Computed values

non-crystalline SiO2 bearing 4.1 surface OH groups per nm², reaction O-H* + SiMe(NMe2)3 → O-SiMe(NMe2)2* + HNMe2 (first ligand exchange), 1.45 nm² cell; HSE06-D3(BJ)//r2SCAN+rVV10 (remark: not checked against measurements; one patch of a glass that a learned potential made); adsorption energy prior to reaction (negative values indicate binding): -1.35 eV; overall reaction energy ΔE (isolated reactants → isolated products): -1.51 eV; reaction energy ΔE from non-interacting reactants to adsorbed products, desorption not included: -1.98 eV; desorption energy of the gaseous byproduct: 0.47 eV
unsupported (110) slab of rutile TiO2 (space group P42/mnm) containing 6 cation layers, 2×1 cell, bare, doped with 1 Al for Ti and 1 interstitial H per 38 Å² cell, dopants in the middle layers; r2SCAN+rVV10 (remark: not checked against measurements); average effective coordination number (ECN) of aluminum atoms: 5.9; avg. bond length (Al): 1.912 Å; avg. Al partial charge (Bader): 2.53 e; minimum separation d_min between aluminum and hydrogen atoms: 2.32 Å; average change in the vectors between bonded atoms far from any dopant: 0.02 Å
SiHI2 adsorbed on Si-terminated NiSi2(111) precovered with 5.2 CH2CHCH2 per nm², 1.15 nm² cell; optB88-vdW//rev-vdW-DF2 (remark: the same calculation in rev-vdW-DF2 missed its lab check on clean surfaces; the layer rearranges into a higher form than its reference, and a lower one may exist; the layer has a lower arrangement that the search missed; the search may have missed a lower arrangement of the layer); formation energy relative to HI(g), SiH4(g) and H2(g): -1.20 eV; adsorption energy difference from the bare surface (positive if weaker): 1.38 eV
SiC (space group P6_3mc, no. 186), N substituting for Si at the 90° Si-core basal Shockley partial, 4H polytype, Burgers vector 1/3⟨1-100⟩, line along ⟨11-20⟩, glide plane (0001), core structure: glide set, with the double-period reconstruction, one defect per 12.3 Å of line; HSE06 on r2SCAN geometries (remark: the same calculation in r2SCAN missed its lab check in Si); segregation energy from the bulk (charge state +1) to the dislocation core (charge state 0), Fermi level at mid-gap, sign chosen so that positive means attraction: 3.10 eV; segregation energy to the dislocation for charge state +1, sign chosen so that positive means attraction: 2.72 eV; segregation energy to the dislocation for charge state 0, sign chosen so that positive means attraction: 3.36 eV; segregation energy to the dislocation for charge state -1, sign chosen so that positive means attraction: 3.60 eV
vitreous GeSe2, one Kr atom; transition-state theory on r2SCAN+rVV10 (remark: not checked against measurements; a learned potential made the glass; uncertain by an order of magnitude or more; a real film may be far more permeable; in some cells one of the path's saddles is unconfirmed, so the barrier may be too low); log10 P (P in mol m⁻¹ s⁻¹ Pa⁻¹, dilute gas, 25 °C, median of 5 cells): -29.9; log10 P (P in mol m⁻¹ s⁻¹ Pa⁻¹, dilute gas, 200 °C, median of 5 cells): -24.0; log10 P (P in mol m⁻¹ s⁻¹ Pa⁻¹, dilute gas, 400 °C, median of 5 cells): -21.0
gas-phase abstraction reaction of SiH(CH3)3 with NH2 to give Si(CH3)3 and NH3; ωB97X-D3(BJ); ΔSr(T = 298 K, P = 1 bar): 3.6 J/(mol K); change in zero-point energy on reaction: 15.7 kJ mol⁻¹
gaseous Ir(CO)(PMe3), name: carbonyl(trimethylphosphine)iridium; ωB97M-V//ωB97X-D3(BJ) (remark: not checked against measurements; unsure, as CCSD(T) disagrees); negative-ion vertical detachment energy: 1.43 eV
subsurface N migration toward the (10-11) surface of Ru, the most weakly bound atom of an adsorbed layer of 4.5 N atoms/nm² (3 per cell), with the others left on the surface, from its most stable site up to 2.15 Å deep to that on the surface; rev-vdW-DF2 + harmonic transition-state theory (remark: not checked against measurements; almost no barrier, so only a formal rate); rate constant at 200 °C expressed as log₁₀(k/s⁻¹): 12.7; rate constant at 300 °C expressed as log₁₀(k/s⁻¹): 12.8; rate constant at 400 °C expressed as log₁₀(k/s⁻¹): 12.8
V2AlC (space group P6_3/mmc, no. 194), substitutional magnesium on the aluminum site; r²SCAN (remark: not checked against measurements); heat of solution of magnesium (references: bulk Mg and bulk Al): 1.18 eV
C on Ga's site with added H near the interface of Si3N4 on the polar faces of GaN, 5.7 Å into the GaN from interface 1, the Ga face, (0001), of GaN against Si3N4; HISS (remark: one site in one model; a metastable level in HSE06; the passivant doesn't stay bonded at the defect; the same calculation in HSE06 missed its lab check); thermodynamic charge-state transition energy (+2/+1) from the valence band top of GaN: 2.81 eV; thermodynamic charge-state transition energy (+1/0) from the valence band top of GaN: 2.52 eV
oxygen vacancy close to the interface between SiO2 and the polar faces of 4H-SiC (model 3), 4.4 Å into the amorphous SiO2 from interface 2, the C face, (000-1), of 4H-SiC against SiO2, at a site bonded to 2 Si; HISS (remark: one site in one model; a metastable level in HSE06; the same calculation in HSE06 missed its lab check); thermodynamic charge-state transition energy (+2/+1) measured from the valence band top of 4H-SiC: 0.85 eV
an O vacancy with added H near the interface of amorphous ZrO2 on amorphous Al2O3, 1.9 Å into the amorphous Al2O3 from interface 1; TASK (remark: one site in one model; a metastable level in HSE06; the passivant doesn't stay bonded at the defect; the same calculation in HSE06 missed its lab check); +2/+1 trap level above the valence band edge of amorphous ZrO2: 0.79 eV